Formula	Symmetry	System	Functional	Result
Hf3Te5Se	R3, #146	fixed Ti3Te5Se cell	rev-vdW-DF2	calculated band gap 0.00 eV
BaSr2CaZn	P4/mmm, #123	-	r²SCAN	energy of formation -0.03 eV per atom
MgHf2Ir3	P4/mmm, #123	-	HSE	density of states within about 0.2 eV of the Fermi level 0.303 states/eV per atom
1T-SnSe2	P-3m1, #164	+4.5% axial strain along [11-20] at fixed cross-section	rVV10	lowest optical phonon at the zone centre (negative if imaginary) 106.1 cm⁻¹
ZnGa2SnN4	I-42m, #121	-	r²SCAN	energy of formation -0.35 eV per atom
AgZnCl3	Cmc2_1, #36	-	RS-DDH	calculated smallest direct gap 5.014 eV
In3Al4As7	R3m, #160	-	SOGGA11	hole mass (harmonic mean over directions) 0.163 m_e
Ti3Au	P4/mmm, #123	-	GGA-PBEsol	density of states within about 0.2 eV of the Fermi level 1.014 states/eV per atom; mean Fermi velocity 2.025 10⁵ m/s; shear modulus (Hill average) 48.60 GPa; Young's modulus (Hill average) 130.4 GPa; elastic constant C11 213.8 GPa; elastic constant C12 67.59 GPa